compound & space group & system & method & electron affinity (EA) [eV] \\
\hline
LiSCN & Pnma & (100) surface, ending in S over C, from the bulk band edges & DFT-HSE06 & 1.8 \\
Ba2 In1 Sn1 (100) surface & P2$_{1}$/m, No. 11 & Sn termination above Ba, from the bulk band edges & DFT-r2SCAN & 2.9 \\
Li1 Mo3 O16 P3 (010) surface & P$\bar{1}$, No. 2 & 2 O (out of 3 O) termination above O, O (out of 3 O) and 2 P, from the bulk band edges & r2SCAN+U & 7.2 \\
F2 Mn1 O1 (100) surface & P2$_{1}$/c, No. 14 & F termination above Mn, from the bulk band edges & DFT-r2SCAN & 5.0 \\
Al2 C3 N6 (01$\bar{1}$2) surface & R$\bar{3}$c, No. 167 & N termination above C, from the bulk band edges & DFT-r2SCAN & 3.7 \\
tetragonal CaTiO$_{3}$ perovskite (001) surface & - & TiO$_{2}$ termination above CaO, from the bulk band edges & DFT-r2SCAN & 3.9 \\
ordered Ge$_{0.4375}$Si$_{0.5625}$ (100) surface & Pm, No. 6 & Ge$_{3}$Si termination above GeSi$_{3}$, from the bulk band edges & DFT-HSE06 & 4.1 \\
Ge1 Ni1 O3 (01$\bar{1}$2) surface & R$\bar{3}$, No. 148 & O termination above O and NiGe, from the bulk band edges & DFT-HSE06 & 3.0 \\
Ge1 K4 P4 S12 (001) surface & C2/c, No. 15 & KS termination above 2 S, from the bulk band edges & DFT-HSE06 & 2.9 \\
Ca2 O7 V2 (100) surface & P$\bar{1}$, No. 2 & O termination above O and O, from the bulk band edges & DFT-r2SCAN & 4.2 \\
CaFe4O6 & Cmcm & (001) surface, ending in CaO over O, from the bulk band edges & r2SCAN+U & 1.9 \\
Sr2Zn2As3 & C2/m & (111) surface, ending in Sr over Zn, from the bulk band edges & DFT-r2SCAN & 2.5 \\
KB$_{5}$O$_{7}$(OH)$_{2}$·H$_{2}$O (001) surface & P2$_{1}$/c, No. 14 & H termination above O (out of B$_{2}$O), O$_{2}$H (out of O$_{3}$H), half a layer of O, O (out of O$_{3}$H), B, B (out of BO), 2 B and O, from the bulk band edges & DFT-HSE06 & 1.1 \\
Ge1 In1 S5 Ta1 (1$\bar{1}$1) surface & P$\bar{1}$, No. 2 & S termination above 2 S, from the bulk band edges & DFT-HSE06 & 5.2 \\
half-Heusler YPdBi (100) surface & - & Pd termination above YBi, from the bulk band edges & DFT-HSE06 & 3.3 \\
ordered Mg$_{0.25}$Hg$_{0.75}$Te (110) surface & Pmn2$_{1}$, No. 31 & MgTe termination above HgTe, from the bulk band edges & DFT-HSE06 & 4.6 \\